| compound | space group | system | functional | remark | result |
|---|---|---|---|---|---|
| BiNbC₂ | P6₃mc | - | PET-OMAD-S+D3(BJ) (machine-learned potential) | doubtful: it relaxed to a cell whose proportions differ from the given one's by over 8% | lowest optical phonon at the zone centre (negative if imaginary) -36.82 cm⁻¹ |
| AuZn | Pm-3m | on the lattice of CuZn | DFT-PBE | - | bulk modulus 342 GPa |